Task: estimate the Stillinger-Weber (force field) result for Cd2HgTe3 (I-4m2) (-0.8% biaxial strain in the (001) plane).
Answer: cell volume per atom 34 Å³ per atom

Q: What does GGA-PBE give for Al2CdPdLi4 (R3m, No. 160)?
A: The cell volume per atom is 16 Å³ per atom.

Task: estimate the GGA-PBEsol result for CoRu (R-3m, No. 166) (remark: not the ground state).
Answer: cell volume per atom 12 Å³ per atom

Q: What does LDA give for HfVSi2 (Pmn21)?
A: The cell volume per atom is 14 Å³ per atom.